trigonal Ni2AlSn2 [P-3m1]
functional: GGA-PBEsol
density: 7.69 g/cm³
energy above competing phases: 151 meV/atom
states at Fermi level: 0.60 per eV per atom

Pa4HfV4Si3O28 [R3]
functional: r²SCAN
energy of formation: -3.13 eV per atom

(311) cubic HgIn2S4 surface [Fd-3m]
functional: r2SCAN+rVV10
surface energy: 0.63 J/m²

orthorhombic Ir2SnSb [Pmmn]
functional: r²SCAN
shear modulus: 67 GPa
Young's modulus: 179 GPa